When O<sub>i</sub> (q = 0) in tetragonal Co<sub>5</sub>NiSe<sub>8</sub> [I-4m2, #119] (28-atom cell) is calculated with GGA-PBEsol, the electronic DOS in a window of about ±0.4 eV centered on the Fermi energy is 0.593 states/eV per atom.
When tetragonal BaPt<sub>4</sub>B<sub>4</sub> [I4/m, #87] is calculated with r2SCAN+SOC, the electronic DOS in a window of about ±0.4 eV centered on the Fermi energy is 0.225 states/eV per atom.